{"formula": "CaF2", "sg": "Fm-3m, no. 225", "case": "bismuth replacing calcium (Bi_Ca)", "xc": "DFT-HSE06", "nearest-neighbor Bi-F distance (charge state -2) [angstrom]": 2.27, "off-center displacement of Bi (charge state -2) [angstrom]": 0.74, "nearest-neighbor Bi-F distance (charge state -3) [angstrom]": 2.39, "off-center displacement of Bi (charge state -3) [angstrom]": 0.91}